Computed values

## molybdenum (110)/potassium chloride (001) (rock salt type)
r2SCAN+rVV10 results
remark: this method failed a lab check: a work of adhesion's change between two substrates
W_sep: 0.45 J/m^2
work of adhesion W_ad (at most 2γ_metal): 0.45 J/m^2
wetting angle θ: 150 deg

## MgSe2 (100) [Pa-3]/SrMg2Sb2 (10-11) [P-3m1]
r2SCAN+rVV10 results
W_sep: 0.66 J/m^2
shortest nearest-neighbor distance across the interface: 2.58 Å
interface dipole barrier: 1.12 eV

## ditungsten carbide (010) [Pbcn]/LaZn (111) [Pm-3m]
r2SCAN+rVV10 results
W_sep: 3.81 J/m^2
shortest nearest-neighbor distance across the interface: 2.09 Å
contact potential difference: 1.31 eV

## Nb5N6 (10-10) [P63/mcm]/lanthanum antimonide (100) [Fm-3m]
r2SCAN+rVV10 results
W_sep: 2.28 J/m^2
shortest nearest-neighbor distance across the interface: 2.57 Å
contact potential difference: -0.29 eV

## strontium metaniobate (010) [P21/c]/bismuth oxyfluoride (001) [P4/nmm]
r2SCAN+rVV10 results
W_sep: 0.97 J/m^2
shortest nearest-neighbor distance across the interface: 2.19 Å
interface dipole barrier: 0.27 eV

## aluminum arsenide (110) [F-43m]/potassium phosphide (10-10) [P63/mmc]
r2SCAN+rVV10 results
W_sep: 0.48 J/m^2
shortest nearest-neighbor distance across the interface: 2.46 Å
interface dipole barrier: 2.46 eV

## manganese dioxide (100) [P42/mnm]/Cu2HgSiTe4 (110) [I-42m]
r2SCAN+rVV10 results
W_sep: 0.72 J/m^2
shortest nearest-neighbor distance across the interface: 1.83 Å
interface dipole barrier: 1.92 eV

## yttrium disilicide (10-11) [P6/mmm]/strontium metatantalate (100) [Pnma]
r2SCAN+rVV10 results
remark: this method failed a lab check: work of separation
W_sep: 0.93 J/m^2

## rhenium (0001)/dimolybdenum nitride (001) (anti-anatase type)
r2SCAN+rVV10 results
W_sep: 4.11 J/m^2
work of adhesion W_ad (at most 2γ_metal): 4.11 J/m^2
wetting angle θ: 74 deg
interface distance d_int: 2.27 Å

## CuPd (110)/silicon nitride (0001) (β-silicon nitride structure)
r2SCAN+rVV10 results
remark: this method failed its lab check
W_sep: 1.98 J/m^2
work of adhesion W_ad (at most 2γ_metal): 1.98 J/m^2
wetting angle θ: 89 deg

## titanium monosilicide (001) [Pnma]/InGaN2 (010) [Pmc21] [wurtzite (10-10)]
r2SCAN+rVV10 results
remark: this method failed a lab check: work of separation
W_sep: 2.23 J/m^2

## tungsten diselenide (0001) [P63/mmc]/potassium lanthanum sulfide (0001) [R-3m]
r2SCAN+rVV10 results
W_sep: 0.21 J/m^2
shortest nearest-neighbor distance across the interface: 3.26 Å
interface dipole barrier: 1.25 eV

## tin telluride (110) [Fm-3m]/NdRhO3 (100) [Pnma]
r2SCAN+rVV10 results
W_sep: 1.23 J/m^2
shortest nearest-neighbor distance across the interface: 2.10 Å
interface dipole barrier: 0.13 eV

## MgBe2N2 (10-11) [P-3m1]/lanthanum oxyorthosilicate (10-1) [P21/c]
r2SCAN+rVV10 results
W_sep: 1.30 J/m^2
shortest nearest-neighbor distance across the interface: 1.65 Å
interface dipole barrier: 0.53 eV

## ErMg (110) [Pm-3m]/CdZnTe2 (100) [P-4m2] [zincblende (110)]
r2SCAN+rVV10 results
remark: this method failed a lab check: work of separation
W_sep: 1.52 J/m^2

## thorium disulfide (001) [Pnma]/bismuth selenide (0001) [R-3m]
r2SCAN+rVV10 results
W_sep: 0.44 J/m^2
shortest nearest-neighbor distance across the interface: 3.27 Å
interface dipole barrier: 0.39 eV

## aluminum phosphide (110) [F-43m]/AlInN2 (100) [Pmc21] [wurtzite (11-20)]
r2SCAN+rVV10 results
W_sep: 1.74 J/m^2
shortest nearest-neighbor distance across the interface: 1.81 Å
interface dipole barrier: 1.48 eV

## gallium antimonide (110) [F-43m]/molybdenum ditelluride (0001) [P63/mmc]
r2SCAN+rVV10 results
W_sep: 0.24 J/m^2
shortest nearest-neighbor distance across the interface: 3.74 Å
interface dipole barrier: -0.01 eV

## dinickel silicide (001) [Pnma]/germanium telluride (11-20) [R3m]
r2SCAN+rVV10 results
remark: this method failed a lab check: work of separation
W_sep: 1.70 J/m^2

## cobalt aluminide (110)/lanthanum hexaboride (111) (calcium hexaboride type)
r2SCAN+rVV10 results
W_sep: 2.25 J/m^2
work of adhesion W_ad (at most 2γ_metal): 2.25 J/m^2
wetting angle θ: 99 deg
interface distance d_int: 1.73 Å

## zirconia (100) [Pca21]/Ba2ZrS4 (001) [I4/mmm]
r2SCAN+rVV10 results
W_sep: 0.93 J/m^2
shortest nearest-neighbor distance across the interface: 2.69 Å
interface dipole barrier: 1.61 eV

## P2/c ScTaO4(010) on C2/c ZnSiO3(110)
r2SCAN+rVV10 results
W_sep: 1.10 J/m^2
shortest nearest-neighbor distance across the interface: 1.93 Å
interface dipole barrier: -0.91 eV

## bismuth dioxide (100) [C2/c]/tungsten diselenide (0001) [P63/mmc]
r2SCAN+rVV10 results
W_sep: 0.26 J/m^2
shortest nearest-neighbor distance across the interface: 3.42 Å
interface dipole barrier: 0.04 eV

## Ti2GaN (0001) [P63/mmc]/neodymium aluminate (10-11) [R-3c]
r2SCAN+rVV10 results
remark: this method failed a lab check: work of separation
W_sep: 1.91 J/m^2